When LaFe2C2 in I4/mmm (+4.5% biaxial strain in the (001) plane) is calculated with HSE06 hybrid DFT, the calculated bandgap is 0.00 eV.
We ran SG4 on Nb6MoW2Pt3 in Immm and found that its calculated bandgap is 0.00 eV.